Calculated properties

Formula & Space group & System & Functional & Result & expt. \\
\hline
Na2Ca6Mg3MnIr4O24 & P-1 & - & DFT-r2SCAN & theoretical density 5.81 g/cc; signed distance to the hull of all other phases (positive above) 30 meV/atom; E_coh 5.08 eV atom⁻¹ & - \\
LaAlSi2 & P3m1 & - & DFT-r2SCAN & theoretical density 4.20 g/cc; signed distance to the hull of all other phases (positive above) 98 meV/atom; E_coh 4.68 eV atom⁻¹; DOS at EF 0.33 per eV per atom & - \\
SrTaCu2As3 & C2 & - & r²SCAN+rVV10 & theoretical density 6.62 g/cc; signed distance to the hull of all other phases (positive above) 100 meV/atom; E_coh 4.51 eV atom⁻¹ & - \\
Mn3MoN4 & Pmn21 & - & DFT-r2SCAN & theoretical density 5.27 g/cc; signed distance to the hull of all other phases (positive above) 32 meV/atom; E_coh 4.89 eV atom⁻¹ & - \\
GeTeSe & P21/m & - & vdW-DF3-opt2 & theoretical density 5.77 g/cc; signed distance to the hull of all other phases (positive above) 71 meV/atom; DOS at EF 0.05 per eV per atom & GeTeSe (β): density 5.2 g/cm³ (after shock compression) \\
TiO2 & I-42d & - & DFT-r2SCAN & theoretical density 2.81 g/cc; signed distance to the hull of all other phases (positive above) 151 meV/atom; E_coh 6.63 eV atom⁻¹ & TiO2 (phase not stated): cohesive energy 456 kcal/mol (total bonding energy per mole of formula units); TiO2 (rutile, P42/mnm): density 4.2 g/cm³ (specific gravity) \\
Ba2PdMoTe4 & P1 & - & DFT-r2SCAN & theoretical density 6.08 g/cc; signed distance to the hull of all other phases (positive above) 74 meV/atom; E_coh 4.02 eV atom⁻¹; DOS at EF 0.17 per eV per atom & - \\
AgZn2InS4 & P-3m1 & - & r²SCAN+rVV10 & theoretical density 4.90 g/cc; signed distance to the hull of all other phases (positive above) 19 meV/atom; E_coh 3.43 eV atom⁻¹ & - \\
Na10Ni7Al12O36 & C2/m & - & DFT-r2SCAN & theoretical density 3.91 g/cc; signed distance to the hull of all other phases (positive above) 18 meV/atom; E_coh 5.19 eV atom⁻¹ & - \\
NiMo2O6 & P42/mnm & - & r²SCAN+U & theoretical density 5.83 g/cc; signed distance to the hull of all other phases (positive above) 21 meV/atom & - \\
ZrMnFe & Amm2 & - & DFT-r2SCAN & theoretical density 7.15 g/cc; signed distance to the hull of all other phases (positive above) 43 meV/atom; E_coh 4.67 eV atom⁻¹; DOS at EF 0.60 per eV per atom & - \\
CaSiAs2S6 & P-1 & - & DFT-r2SCAN & theoretical density 2.61 g/cc; signed distance to the hull of all other phases (positive above) 79 meV/atom; E_coh 3.76 eV atom⁻¹ & - \\
Ba2La2NbAs5 & Pmc21 & - & DFT-r2SCAN & theoretical density 5.48 g/cc; signed distance to the hull of all other phases (positive above) 28 meV/atom; E_coh 4.66 eV atom⁻¹ & - \\
bismuth vanadium tetraoxide & P21/m & - & DFT-r2SCAN & theoretical density 7.10 g/cc; signed distance to the hull of all other phases (positive above) 61 meV/atom; E_coh 5.11 eV atom⁻¹ & BiVO4 (pucherite, Pbcn): density 6.69 g/cm³ \\
AgTaSb2Te6 & P-1 & NM calculation & r²SCAN+rVV10 & theoretical density 7.32 g/cc; E_coh 3.38 eV atom⁻¹; DOS at EF 0.26 per eV per atom & - \\
Na4WSe4S & P21/c & - & DFT-r2SCAN & theoretical density 3.81 g/cc; signed distance to the hull of all other phases (positive above) 40 meV/atom; E_coh 3.50 eV atom⁻¹ & - \\